According to r2SCAN, substitutional Ga on Si site 1 (2 Ti and 4 Si neighbors) in the film of the amorphous Ti₀.₅₀Si₀.₅₀/Si contact (sample 6) has a volume increase due to the dopant of 3.24 Å3, an energy left over after taking out the dopant atom of 0.00052 eV and an abs(ΔV) remaining after removal of the dopant of 0.061 Å3.
At the r2SCAN level, Al substituting for Ge in plane 2 at the interface of amorphous Ti₀.₃₃(Si,Ge)0.67 on Si₀.₅Ge₀.₅ (site 4, with 1 Ti, 3 Ge and 1 Si neighbors, sample 4) shows a volume increase due to the dopant of -0.529 Å3, an energy left over after taking out the dopant atom of 0.00075 eV and an abs(ΔV) remaining after removal of the dopant of 0.23 Å3.
At the r2SCAN level, B for Si in plane 3 (site 3, with 4 Si as neighbours) at a contact of amorphous Ti0.50Si0.50 on Si, sample 7 shows a volume increase due to the dopant of -10.8 Å3, an energy left over after taking out the dopant atom of 0.00065 eV and an abs(ΔV) remaining after removal of the dopant of 0.16 Å3.
At the r2SCAN level, P for Si in plane 4 (site 7, with 4 Si as neighbours) at a contact of amorphous Ti0.50Si0.50 on Si, wide sample 5 shows a volume increase due to the dopant of -2.07 Å3, an energy left over after taking out the dopant atom of 0.0010 eV and an abs(ΔV) remaining after removal of the dopant of 0.083 Å3.
At the r2SCAN level, Ga_Si at the a-Ti₀.₅₀(Si,Ge)0.50/Si₀.₅Ge₀.₅ interface (wide sample 7, layer 2, site 1, nearest neighbors: 2 Ge, 2 Si) shows a volume increase due to the dopant of 0.142 Å3, an energy left over after taking out the dopant atom of 0.0011 eV and an abs(ΔV) remaining after removal of the dopant of 0.36 Å3.
According to r2SCAN, S for Si in the film (site 1, with 3 Ge and 1 Si as neighbours) at a contact of amorphous Ti0.50(Si,Ge)0.50 on Si0.5Ge0.5, wide sample 6 has a volume increase due to the dopant of 6.61 Å3, an energy left over after taking out the dopant atom of 0.00036 eV and an abs(ΔV) remaining after removal of the dopant of 0.22 Å3.
According to r2SCAN, Se for Ge in plane 4 (site 3, with 1 Ge and 3 Si as neighbours) at a contact of amorphous Ti0.33(Si,Ge)0.67 on Si0.5Ge0.5, sample 4 has a volume increase due to the dopant of 5.04 Å3, an energy left over after taking out the dopant atom of 0.00079 eV and an abs(ΔV) remaining after removal of the dopant of 0.21 Å3.
According to r2SCAN, P_Si at the a-Ti₀.₅₀(Si,Ge)0.50/Si₀.₅Ge₀.₅ interface (wide sample 3, layer 4, site 2, nearest neighbors: 1 Ge, 3 Si) has a volume increase due to the dopant of -0.397 Å3, an energy left over after taking out the dopant atom of -0.00018 eV and an abs(ΔV) remaining after removal of the dopant of 0.25 Å3.